Computed values

Crystal, Symmetry, Case, Functional, Volume [Å³ per atom]
CoPd, P3m1, -0.75% uniaxial strain along [1-100], MACE-MPA-0 (machine-learned potential), 13.4
Co3NiSi4, R3, -, MACE-MPA-0 (machine-learned potential), 10.8